Q: What does MACE-MPA-0 (machine-learned potential) give for hexagonal La3IrNi2Sn3 (P-62m, no. 189)?
A: The shear modulus (Hill average) is 37.91 GPa, the Young's modulus (Hill average) is 98.25 GPa, the elastic constant C11 is 117.6 GPa, the elastic constant C12 is 53.87 GPa, the elastic constant C13 is 64.44 GPa and the elastic constant C33 is 122.6 GPa.

Q: What does SevenNet-0 (machine-learned potential) give for Sc8As3PSe4 (R-3m)?
A: The shear modulus (Hill average) is 32.30 GPa, the Young's modulus (Hill average) is 84.83 GPa, the elastic constant C11 is 113.4 GPa, the elastic constant C12 is 50.40 GPa, the elastic constant C13 is 59.22 GPa and the elastic constant C33 is 118.6 GPa.

Q: What does MACE-MPA-0 (machine-learned potential) give for Mn3Fe8Si5 (Pm-3m)?
A: The shear modulus (Hill average) is 115.0 GPa, the Young's modulus (Hill average) is 287.3 GPa, the elastic constant C11 is 296.7 GPa, the elastic constant C12 is 138.5 GPa, the elastic constant C44 is 147.7 GPa and the Poisson's ratio (Hill average) is 0.250.

Task: estimate the MACE-MPA-0 (machine-learned potential) result for hexagonal Ir5Co (P-62m, no. 189) (remark: not the ground state).
Answer: shear modulus (Hill average) 157.3 GPa, Young's modulus (Hill average) 409.5 GPa, elastic constant C11 630.6 GPa, elastic constant C12 251.3 GPa, elastic constant C13 216.5 GPa and elastic constant C33 496.9 GPa

Task: estimate the DFT-PBEsol result for rhombohedral InGa3BP5 (R3m, no. 160).
Answer: shear modulus (Hill average) 48.50 GPa, Young's modulus (Hill average) 122.7 GPa, elastic constant C11 147.9 GPa, elastic constant C12 54.78 GPa, elastic constant C13 45.59 GPa and elastic constant C33 199.5 GPa

Q: What does MACE-MPA-0 (machine-learned potential) give for monoclinic In3P2As (Cc, no. 9)?
A: The shear modulus (Hill average) is 26.22 GPa, the Young's modulus (Hill average) is 69.21 GPa, the Poisson's ratio (Hill average) is 0.320, the Vickers hardness (empirical estimate) is 3.959 GPa, the longitudinal speed of sound in a polycrystal is 4.526 km/s and the transverse speed of sound in a polycrystal is 2.329 km/s.

Q: What does PET-OMat-S (machine-learned potential) give for orthorhombic Sc3Ir2Co (Cmmm, no. 65)?
A: The shear modulus (Hill average) is 70.24 GPa, the Young's modulus (Hill average) is 181.5 GPa, the Poisson's ratio (Hill average) is 0.292, the longitudinal speed of sound in a polycrystal is 4.946 km/s, the transverse speed of sound in a polycrystal is 2.680 km/s and the elastic Debye temperature is 350.7 K.

Q: What does MACE-MPA-0+D3(BJ) (machine-learned potential) give for rhombohedral MgHg3ZnTe5 (R3m, no. 160)?
A: The shear modulus (Hill average) is 13.72 GPa, the Young's modulus (Hill average) is 37.07 GPa, the elastic constant C11 is 64.10 GPa, the elastic constant C12 is 32.45 GPa, the elastic constant C13 is 26.77 GPa and the elastic constant C33 is 71.65 GPa.

Task: estimate the DFT (LDA) result for tetragonal ordered K0.5Na0.5H (P4/mmm, no. 123).
Answer: shear modulus (Hill average) 15.60 GPa, Young's modulus (Hill average) 37.56 GPa, energy of mixing from KH and NaH in the Fm-3m structure 52.96 meV/atom, Poisson's ratio (Hill average) 0.204, longitudinal speed of sound in a polycrystal 5.187 km/s and transverse speed of sound in a polycrystal 3.163 km/s

Q: What does EAM (force field) give for tetragonal Ti3Cu2 (I4/mmm, no. 139)?
A: The shear modulus (Hill average) is 34.46 GPa, the Young's modulus (Hill average) is 93.34 GPa, the elastic constant C11 is 116.1 GPa, the elastic constant C12 is 99.27 GPa, the elastic constant C13 is 101.1 GPa and the elastic constant C33 is 129.5 GPa.

Task: estimate the PET-OMat-S (machine-learned potential) result for tetragonal LaIr2Al2 (P4/nmm, no. 129).
Answer: shear modulus (Hill average) 34.84 GPa, Young's modulus (Hill average) 95.73 GPa, elastic constant C11 179.8 GPa, elastic constant C12 92.84 GPa, elastic constant C13 103.0 GPa and elastic constant C33 181.2 GPa

Q: What does DFT-PBEsol give for orthorhombic MgHg3SeTe3 (Pmm2, no. 25)?
A: The shear modulus (Hill average) is 13.61 GPa, the Young's modulus (Hill average) is 36.83 GPa, the highest zone-centre vibration of the computed cell is 266.9 cm⁻¹, the Poisson's ratio (Hill average) is 0.353, the longitudinal speed of sound in a polycrystal is 2.941 km/s and the transverse speed of sound in a polycrystal is 1.400 km/s.

Q: What does SevenNet-l3i5 (machine-learned potential) give for CsRbMgCrH6 (P3m1)?
A: The shear modulus (Hill average) is 9.74 GPa, the Young's modulus (Hill average) is 23.76 GPa, the highest zone-centre vibration of the computed cell is 1574 cm⁻¹, the energy of mixing from Cs2MgCrH6 and Rb2MgCrH6 in the P-3m1 structure is 1.619 meV/atom, the Poisson's ratio (Hill average) is 0.220 and the longitudinal speed of sound in a polycrystal is 3.068 km/s.

Q: What does hybrid DFT (HSE06) give for tetragonal Ca3PClBr2 (P4/mmm, no. 123)?
A: The shear modulus (Hill average) is 26.48 GPa, the Young's modulus (Hill average) is 65.01 GPa, the elastic constant C11 is 93.11 GPa, the elastic constant C12 is 15.19 GPa, the elastic constant C13 is 13.36 GPa and the elastic constant C33 is 87.81 GPa.

Task: estimate the PET-OMAD-S (machine-learned potential) result for tetragonal ZnCuS2 (P-4m2, no. 115).
Answer: shear modulus (Hill average) 17.51 GPa, Young's modulus (Hill average) 49.01 GPa, Poisson's ratio (Hill average) 0.399, longitudinal speed of sound in a polycrystal 4.848 km/s, transverse speed of sound in a polycrystal 1.984 km/s and elastic Debye temperature 255.1 K

Q: What does DFT-PBEsol give for tetragonal Ag2ZnCl4 (I-4, no. 82)?
A: The shear modulus (Hill average) is 4.19 GPa, the Young's modulus (Hill average) is 11.31 GPa, the elastic constant C11 is 20.07 GPa and the elastic constant C12 is 16.21 GPa.

Q: What does PET-OMat-S+D3(BJ) (machine-learned potential) give for ZrI2Cl (Amm2)?
A: The shear modulus (Hill average) is 5.59 GPa, the Young's modulus (Hill average) is 14.65 GPa and the Poisson's ratio (Hill average) is 0.311.

Task: estimate the HSE06+D3(BJ) result for monoclinic ordered GaSe0.75S0.25 (Cm, no. 8).
Answer: shear modulus (Hill average) 24.40 GPa, Young's modulus (Hill average) 60.30 GPa, energy of mixing from GaSe and GaS in the R3m structure 5.337 meV/atom and Poisson's ratio (Hill average) 0.236

Q: What does PET-MAD-S 1.6 (machine-learned potential) give for tetragonal LaCuZnGa2 (I-4m2, no. 119)?
A: The shear modulus (Hill average) is 38.96 GPa, the Young's modulus (Hill average) is 100.5 GPa, the elastic constant C11 is 141.7 GPa, the elastic constant C12 is 38.11 GPa, the elastic constant C13 is 58.73 GPa and the elastic constant C33 is 121.9 GPa.

Q: What does PET-OMat-S (machine-learned potential) give for beta-CoAl?
A: The shear modulus (Hill average) is 101.8 GPa, the Young's modulus (Hill average) is 256.0 GPa, the elastic constant C11 is 260.2 GPa, the elastic constant C12 is 133.9 GPa, the elastic constant C44 is 140.2 GPa and the Poisson's ratio (Hill average) is 0.258.
When CoAl (Pm-3m) is measured, the Young's modulus is 294 GPa (B2).

Task: estimate the DFT (r2SCAN) result for monoclinic LiCu2TaSe2S2 (P2, no. 3).
Answer: shear modulus (Hill average) 14.22 GPa, Young's modulus (Hill average) 35.68 GPa, highest zone-centre vibration of the computed cell 424.4 cm⁻¹, energy of mixing from LiCu2TaSe4 and LiCu2TaS4 in the P-42m structure -3.419 meV/atom, Poisson's ratio (Hill average) 0.255 and longitudinal speed of sound in a polycrystal 3.054 km/s

Q: What does EAM (force field) give for Ag2Cu7 (R-3)?
A: The shear modulus (Hill average) is 43.81 GPa, the Young's modulus (Hill average) is 119.3 GPa, the elastic constant C11 is 221.8 GPa, the elastic constant C12 is 118.9 GPa, the elastic constant C13 is 96.47 GPa and the elastic constant C33 is 227.0 GPa.

Task: estimate the SevenNet-l3i5 (machine-learned potential) result for tetragonal MgZnFe2Pd12 (I4/mmm, no. 139).
Answer: shear modulus (Hill average) 62.45 GPa, Young's modulus (Hill average) 166.4 GPa, highest zone-centre vibration of the computed cell 259.4 cm⁻¹, energy of mixing from MgFePd6 and ZnFePd6 in the P4/mmm structure 2.933 meV/atom, Poisson's ratio (Hill average) 0.333 and longitudinal speed of sound in a polycrystal 4.931 km/s

Task: estimate the hybrid DFT (HSE06) result for cubic Rb6TeSF2 (Fm-3m, no. 225).
Answer: shear modulus (Hill average) 12.29 GPa, Young's modulus (Hill average) 30.40 GPa, Poisson's ratio (Hill average) 0.237, longitudinal speed of sound in a polycrystal 3.131 km/s, transverse speed of sound in a polycrystal 1.838 km/s and elastic Debye temperature 190.2 K

Task: estimate the hybrid DFT (HSE06) result for orthorhombic Fr3KBr3Cl (Amm2, no. 38).
Answer: shear modulus (Hill average) 5.40 GPa, Young's modulus (Hill average) 14.01 GPa, energy of mixing from Fr3KBr4 and Fr3KCl4 in the Cmmm structure 5.248 meV/atom, Poisson's ratio (Hill average) 0.296, longitudinal speed of sound in a polycrystal 2.083 km/s and transverse speed of sound in a polycrystal 1.121 km/s

Q: What does MACE-MPA-0+D3(BJ) (machine-learned potential) give for rhombohedral HgAsP (R3m, no. 160)?
A: The shear modulus (Hill average) is 10.90 GPa, the Young's modulus (Hill average) is 28.32 GPa, the elastic constant C11 is 73.96 GPa, the elastic constant C12 is 31.99 GPa, the elastic constant C13 is 7.46 GPa and the elastic constant C33 is 21.05 GPa.

Q: What does SevenNet-0 (machine-learned potential) give for rhombohedral Ba2SrRu3O9 (R-3m, no. 166)?
A: The shear modulus (Hill average) is 25.82 GPa, the Young's modulus (Hill average) is 71.49 GPa, the elastic constant C11 is 155.1 GPa, the elastic constant C12 is 84.06 GPa, the elastic constant C13 is 71.24 GPa and the elastic constant C33 is 164.1 GPa.

Q: What does PET-OMat-S (machine-learned potential) give for CoNiCu (P4/nmm)?
A: The shear modulus (Hill average) is 78.12 GPa, the Young's modulus (Hill average) is 203.6 GPa, the elastic constant C11 is 307.1 GPa, the elastic constant C12 is 71.46 GPa, the elastic constant C13 is 141.8 GPa and the elastic constant C33 is 230.1 GPa.

Q: What does MACE-MPA-0 (machine-learned potential) give for Mn2Ni10AlGa3 (Amm2)?
A: The shear modulus (Hill average) is 56.22 GPa, the Young's modulus (Hill average) is 151.0 GPa, the highest zone-centre vibration of the computed cell is 335.3 cm⁻¹, the energy of mixing from MnNi5Ga2 and MnNi5Al2 in the I4/mmm structure is -0.003 meV/atom, the Poisson's ratio (Hill average) is 0.343 and the longitudinal speed of sound in a polycrystal is 5.382 km/s.

Q: What does PET-OMat-S (machine-learned potential) give for orthorhombic Ba2SrCl6 (Immm, no. 71)?
A: The shear modulus (Hill average) is 11.57 GPa, the Young's modulus (Hill average) is 30.73 GPa, the Poisson's ratio (Hill average) is 0.328, the longitudinal speed of sound in a polycrystal is 3.710 km/s, the transverse speed of sound in a polycrystal is 1.877 km/s and the elastic Debye temperature is 196.7 K.

Task: estimate the SevenNet-l3i5 (machine-learned potential) result for rhombohedral NiCu3 (R-3m, no. 166).
Answer: shear modulus (Hill average) 50.23 GPa, Young's modulus (Hill average) 135.8 GPa, elastic constant C11 187.6 GPa, elastic constant C12 134.9 GPa, elastic constant C44 77.24 GPa and Poisson's ratio (Hill average) 0.352

Task: estimate the DFT-PBEsol result for trigonal Sr9Sn3O2 (P-3m1, no. 164).
Answer: shear modulus (Hill average) 30.69 GPa, Young's modulus (Hill average) 72.62 GPa, elastic constant C11 81.47 GPa, elastic constant C12 17.89 GPa and elastic constant C13 15.52 GPa